Computed values

- tetragonal Ga5Mo2 (1 0 0) surface (P4/mbm), 4.6 Å film: LDA work function 4.36 eV
- trigonal Al2As3Ga (P3m1): HSEsol theoretical widest gap near the Fermi level 1.952 eV, theoretical gap between filled and empty levels 1.952 eV
- Nb3MoCo2 (Fmm2), (110) surface, 4.2 Å film: PET-OMat-S (machine-learned potential) surface energy 2.41 J/m²
- tetragonal Al2NiTa (1 0 0) surface (I-4m2), 7.5 Å film: LDA surface energy 2.09 J/m²
- monoclinic Ga3SeTe2 (Cm): PBE+D3(BJ) lattice constant a 16.91 Å, lattice constant b 4.010 Å, lattice constant c 10.19 Å, density 5.377 g/cm³, mean distance to the nearest neighbour 2.521 Å, β of the conventional cell 103.8 °
- half-Heusler PtSnTi, vanadium on the titanium site, 1 in 8: r²SCAN (remark: doubtful: it includes the strain energy of another functional's geometry) substitution energy 1.65 eV
- Al4MgZnO8 (F-43m): GGA-PBE static dielectric constant 8.9
- 1T-PtSSe, two-dimensional crystal, 1 layer: LDA (remark: doubtful) electron affinity 4.76 eV
- rhombohedral titanium ditelluride (TiTe2) (R3m), two-dimensional crystal, 4 layers: rev-vdW-DF2 mean distance to the nearest neighbour 2.789 Å, height between the outermost atoms 23.68 Å, mean spacing of the layers 6.712 Å
- CsRbAgInBr6 (F-43m): GGA-PBEsol formation energy -1.27 eV per atom
- rhombohedral ordered Sc0.5Al0.5N (11-20) surface (R-3m), 9.2 Å film: LDA ionization energy 4.09 eV
- monoclinic HfS2Se2Sn (Pm), two-dimensional crystal, 1 layer: r²SCAN (remark: doubtful) work function 6.10 eV
- tetragonal CdSnTe4Tl2 (1 0 0) surface (I-42m), 4.3 Å film: r2SCAN+rVV10 (remark: doubtful: it includes the strain energy of another functional's geometry) surface energy 0.32 J/m²
- monoclinic Ge2O6Sn (C2/c): vdW-DF-C09 hole mass (harmonic mean over directions) 2.646 m_e
- tetragonal CoNiPdPt (P4mm): EAM (force field) shear modulus (Hill average) 60.29 GPa, Young's modulus (Hill average) 164.0 GPa, elastic constant C11 291.6 GPa, elastic constant C12 128.4 GPa, elastic constant C13 174.3 GPa, elastic constant C33 225.5 GPa
- orthorhombic ordered Ta0.5Nb0.5B (0 1 0) surface (Amm2), 4.9 Å film: GGA-PBEsol surface energy 4.28 J/m²
- rhombohedral CdPbS2 (10-10) surface (R-3m), 5.8 Å film: PBE+D3(BJ) theoretical band gap 1.13 eV
- orthorhombic CoNiSi4 (1 0 0) surface (Pmmn), 7.6 Å film: GGA-PBE work function 4.96 eV
- monoclinic GeNiPdSi (0 0 1) surface (P2_1), 16.7 Å film: r²SCAN density of states within about 0.2 eV of the Fermi level 0.385 states/eV per atom
- Si2CGe (I-42d), (110) surface, 8.8 Å film: r²SCAN ionization energy 4.90 eV
- chalcopyrite copper aluminum diselenide (1 1 0) surface (I-42d), 6.0 Å film: r2SCAN0 electron affinity 4.36 eV
- orthorhombic gold(I) sulfate (Au2SO4) (Fddd), two-dimensional crystal, 2 layers: r2SCAN+D3(BJ) cleavage energy 0.35 J/m²
- L10 AgAu (1 1 0) surface, 8.2 Å film: GGA-PBEsol density of states within about 0.2 eV of the Fermi level 0.281 states/eV per atom
- tetragonal ordered Zn0.5Cd0.5Te (P4/mmm): GGA-PBEsol theoretical band gap 0.00 eV